First-principles data

Formula & Case & Functional & Remark & Total electron-impact ionization cross section at 12 eV [Å²] & Total electron-impact ionization cross section at 15 eV [Å²] & Total electron-impact ionization cross section at 20 eV [Å²] & Total electron-impact ionization cross section at 30 eV [Å²] & Total electron-impact ionization cross section at 50 eV [Å²] & Total electron-impact ionization cross section at 70 eV [Å²] \\
\hline
gaseous AlMe2F & name: fluorodimethylaluminium & binary-encounter-Bethe (BEB) theory on G0W0 levels//ωB97X-D3(BJ) & not checked against measurements & 0.172 & 0.910 & 3.25 & 6.61 & 9.40 & 10.1 \\
gaseous ScFCl2 & name: dichlorofluoroscandium & binary-encounter-Bethe (BEB) theory on G0W0 levels//ωB97X-D3(BJ) & not checked against measurements & 0.00428 & 1.39 & 4.12 & 7.66 & 10.5 & 11.2 \\
gaseous SnMe3F & name: fluorotrimethyltin & binary-encounter-Bethe (BEB) theory on G0W0 levels//ωB97X-D3(BJ) & not checked against measurements & 0.318 & 1.42 & 4.81 & 9.62 & 13.5 & 14.3 \\
gaseous [GaBr3]2 & name: gallium tribromide dimer & binary-encounter-Bethe (BEB) theory on G0W0 levels//ωB97X-D3(BJ) & not checked against measurements & 1.03 & 5.86 & 13.5 & 22.4 & 28.6 & 29.2 \\
gaseous GaHCl2 & name: dichlorohydridogallium & binary-encounter-Bethe (BEB) theory on G0W0 levels//ωB97X-D3(BJ) & not checked against measurements & 0.0278 & 1.35 & 3.83 & 6.96 & 9.37 & 9.80 \\
gaseous tBuBr & name: tert-butyl bromide & binary-encounter-Bethe (BEB) theory on G0W0 levels//ωB97X-D3(BJ) & not checked against measurements & 0.642 & 2.39 & 6.12 & 11.3 & 15.3 & 16.0 \\
gaseous HfF4(NHMe2) & name: (dimethylamine)tetrafluorohafnium & binary-encounter-Bethe (BEB) theory on G0W0 levels//ωB97X-D3(BJ) & not checked against measurements & 0.0168 & 0.410 & 3.37 & 8.49 & 13.7 & 15.6 \\
gaseous SnH(OH)3 & name: hydridotrihydroxotin & binary-encounter-Bethe (BEB) theory on G0W0 levels//ωB97X-D3(BJ) & not checked against measurements & 0.0472 & 0.942 & 2.99 & 6.09 & 8.93 & 9.76 \\